compound, space group, case, theory, E_surf [J/m2]
LiUN2, I41/amd, "(001) surface, 8.3 Å film", DFT (r2SCAN), 0.9